Computed values

With HSE06 hybrid DFT, we obtain for BPd (Pnma) an electronic density of states near the Fermi level (within about 0.4 eV) of 0.302 states/eV per atom.

Calculations on NTi₂Zn (R3̄m) with MS0 yield an electronic density of states near the Fermi level (within about 0.4 eV) of 0.530 states/eV per atom.

With DFT-LDA, we obtain for CoSiSm (P4/nmm) an electronic density of states near the Fermi level (within about 0.4 eV) of 3.184 states/eV per atom, a spin polarization ratio near the Fermi energy of 79.32 % and a maximum site-projected spin moment of 5.573 μ_B.

Calculations on Ir₂Y₂Zn (Immm) with TASK yield an electronic density of states near the Fermi level (within about 0.4 eV) of 0.436 states/eV per atom.

With mBEEF, we obtain for Ge₂Y (P6/mmm) an electronic density of states near the Fermi level (within about 0.4 eV) of 0.440 states/eV per atom.

With optB88-vdW, we obtain for SrNiPdGaSi (Pma2) (2 + 2 superlattice) an electronic density of states near the Fermi level (within about 0.4 eV) of 0.602 states/eV per atom.

With HSE06 hybrid DFT, we obtain for orthorhombic GePd an electronic density of states near the Fermi level (within about 0.4 eV) of 0.215 states/eV per atom.

With HSE06 hybrid DFT, we obtain for Sr2Ag2AsBi (P3m1) an electronic density of states near the Fermi level (within about 0.4 eV) of 0.023 states/eV per atom.